Computed values

Calculations on an indium–niobium defect pair (InSn–NbSn) in rutile tin dioxide (P42/mnm, no. 136) with hybrid DFT (HSE06) (remark: shallow levels aren't counted) yield a highest stable q of 1 e and a lowest stable charge state of 0 e.

With hybrid DFT (HSE06), we obtain for a lanthanum–silicon defect pair (LaHf–SiHf) in baddeleyite-type hafnium oxide (remark: the host may rearrange around La_Hf–Si_Hf(+2); shallow levels aren't counted) a highest stable q of 2 e.